Simulation summary

- V_O–2F complex near the a-Al₂O₃/β-Ga₂O₃(2̄01) interface, depth 1.1 Å in β-Ga₂O₃ (from interface 1): HISS (remark: one site in one model; shallow levels aren't counted; includes a wider rearrangement of the stack) equilibrium charge state for E_F at E_V of β-Ga₂O₃ 2 e, favoured charge state q at E_F = E_CBM of β-Ga₂O₃ 0.00 e